Compound; Space group; Functional; Hill shear modulus [GPa]; Hill Young's modulus E_H [GPa]; C11 [GPa]; C12 [GPa]; C13 [GPa]; C33 [GPa]
trigonal ordered Cd0.5Hg0.5Te; P3m1, trigonal; Stillinger-Weber (force field); 17.09; 45.20; 66.61; 31.93; 28.80; 69.60